[hybrid DFT (HSE06)] SrCaZn2F8 (space group I-4), (101) surface, ending in F over Zn, from the bulk band edges: E_vac − E_CBM = 2.27 eV
[DFT (r2SCAN)] CoIrAl9 (space group P21/c), random alloy: ΔHf = -0.41 eV atom⁻¹
[r²SCAN+rVV10] Hg4TeSe2S (space group I-42m), (110) surface, ending in half a plane of Se over Hg: specific surface energy = 0.41 J m-2
[hybrid DFT (HSE06)] low quartz (SiO₂), Zr–C complex (Zr_Si–C_O) (remark: C_O–Zr_Si(+3) has rearranged away from the named sites; C_O–Zr_Si(+3) may not be converged; C_O–Zr_Si(+2) may not be converged): trap level Et − Ev (+3/+2) = 1.10 eV, trap depth Ec − Et (+3/+2) = 6.68 eV
[r²SCAN+rVV10] TlGaI₄ (space group P2₁/c, No. 14), (010) facet, outermost layer I (out of GaI), subsurface I, I, Ga (out of GaI), I, Tl, Tl, I, GaI, I, I, I, I, GaI and I: displacement of surface iodine atoms away from the middle of the slab = -0.08 Å
[r²SCAN with HSE06 band edges] beta-NaFeO2-type MgSnN₂, Sn-on-N antisite (Sn_N), Wyckoff position 4a (0.09, 0.13, 0.38) (remark: further charges may be stable): unpaired electron count at charge +3 = 0.00, unpaired electron count at charge 0 = 1
[r²SCAN with HSE06 band edges] palmierite (K₂Pb(SO₄)₂), substitutional Tl on the Pb site (Tl_Pb), at the chemical potential limit most favorable to the defect (remark: further charges may be stable): defect formation enthalpy with the Fermi energy at midgap = -0.83 eV
[r²SCAN with HSE06 band edges] bixbyite In₂O₃ (space group Ia3̄, No. 206), substitutional Ru on the In site (Ru_In), 8a site at x = 0, y = 0, z = 0, growth conditions giving the lowest defect formation energy (remark: further charges may be stable): defect formation enthalpy with the Fermi energy at midgap = -0.93 eV
[DFT (r2SCAN)] zinc-blende InP (space group F-43m), Sn on In's site next to a vacancy of In (remark: Sn_In–v_In(0) can rearrange into a lower defect; Sn_In–v_In can rearrange into a lower defect; v_In can rearrange into a lower defect): complex binding energy for Sn_In⁺¹ + Va_In⁻¹ → (Sn_In–Va_In)⁰ (positive = bound) = 0.47 eV
[DFT (r2SCAN)] ScVO₄ (space group Cmcm, No. 63), (112) facet, outermost layer O, subsurface O, O and VO: specific surface energy = 0.72 J m-2
[hybrid DFT (HSE06)] Cu2MgSnSe4 (space group I-4), (110) surface, ending in Se over CuSn, from the bulk band edges: ionization potential = 5.44 eV
[r²SCAN with HSE06 band edges] 4H-SiC, substitutional P on the C site (P_C), 2a site at x = 0, y = 0, z = 0.19, growth conditions giving the lowest defect formation energy (remark: further charges may be stable): defect formation energy at the valence band maximum (q = +1) = -0.05 eV, defect formation energy at the valence band maximum (q = 0) = 3.04 eV
[r²SCAN+rVV10] C₄H₂N₅NaO (space group P2₁/c, No. 14): exfoliation energy (E_exf) = 25.6 meV/Å^2, energy of exfoliation = 33 meV atom⁻¹, monolayer ionization energy = 7.03 eV, electron affinity of an isolated layer = 2.85 eV
[DFT (r2SCAN)] petedunnite (CaZnSi₂O₆), (010) facet, outermost layer a half layer of O, subsurface Ca: energy of occupied surface states above the valence band maximum = 0.30 eV, empty surface state depth below EC = 0.31 eV, half the trace of the surface stress tensor (tensile positive) = 1.4 N/m
[hybrid DFT (HSE06)] Ca2LaRuO6 (space group Pc), (010) surface, ending in O over O and CaO, from the bulk band edges: E_vac − E_CBM = 3.69 eV
[DFT (r2SCAN)] Y₅Mg₄Al (space group P4/mmm, No. 123), (100) facet, outermost layer Mg₄Al, subsurface 5 Y: workfunction = 3.58 eV
[r²SCAN with HSE06 band edges] β-Li₃TaO₄, substitutional Mn on the Li site (Mn_Li), frac. coords [0.18, 0.38, 0.36], Wyckoff symbol 8f: zero-phonon line for electron capture in charge state +2 = 3.23 eV, reorganisation energy λ for electron capture by a centre of charge +2 = 1.72 eV, average phonon energy ⟨ħω⟩ for electron trapping at a defect of charge +2 = 65 meV, S (Huang–Rhys, lower bound) for e⁻ capture at q = +2 = 26.3, configuration-coordinate crossing-point barrier for electron capture by the +2 charge state = 0.33 eV, photoluminescence peak energy for radiative recombination of a conduction-band electron with the defect in charge state +2 = 1.51 eV
[r²SCAN+rVV10] C₉H₅CrNO₄ (space group P2₁/c, No. 14), electron trapped by its own lattice distortion (remark: the carrier may be free): trapping energy E_trap = 0.25 eV, level depth from the CBM (E_CBM − E) = 0.57 eV, energy cost of the lattice distortion = 0.32 eV
[DFT (r2SCAN)] HfZr₂NiRh₂Al₃ (space group Amm2, No. 38), (131) facet, outermost layer NiAl, subsurface Zr and, on the other side, outermost layer 2 Rh, subsurface HfZr: average surface energy = 1.88 J m-2, mean direction-averaged surface stress (tensile positive) = 1.8 N/m
[DFT (r2SCAN)] Pt₃Ge (space group C2/m, No. 12), (110) facet, outermost layer Pt, subsurface Pt₂Ge: half the trace of the surface stress tensor (tensile positive) = 3.9 N/m
[DFT (r2SCAN)] theta-Al₂O₃ (space group C2/m, No. 12), F–F complex (F_O–F_O): complex binding energy for F_O⁺¹ + F_O⁺¹ → (F_O–F_O)⁺² (positive = bound) = -0.40 eV, complex binding energy for F_O⁻¹ + F_O⁺¹ → (F_O–F_O)⁰ (positive = bound) = 1.19 eV, complex binding energy for F_O⁻¹ + F_O⁰ → (F_O–F_O)⁻¹ (positive = bound) = 1.36 eV, complex binding energy for F_O⁻¹ + F_O⁻¹ → (F_O–F_O)⁻² (positive = bound) = 0.76 eV
[DFT (r2SCAN)] Yb₂O₂Se (space group P3̄m1, No. 164), (0001) facet, outermost layer O, subsurface Yb: sphere-integrated magnetic moment of the topmost ytterbium atoms = 0.79 Bohr magnetons
[r²SCAN with HSE06 band edges] WO3 (space group P21/c), interstitial H, in the growth that favours it most: defect formation energy at the valence band maximum (q = +1) = -2.52 eV, defect formation energy at the valence band maximum (q = 0) = 0.56 eV
[r²SCAN+rVV10 with HSE06 band edges] KInBr₃ (space group P3̄, No. 147), substitutional Se on the Br site (Se_Br), Wyckoff site 6g, x = 0.09, y = 0.39, z = 0.12: unpaired electron count at charge +3 = 0.00, unpaired electron count at charge +2 = 1, unpaired electron count at charge +1 = 0.00, unpaired electron count at charge 0 = 1, unpaired electron count at charge -1 = 0.00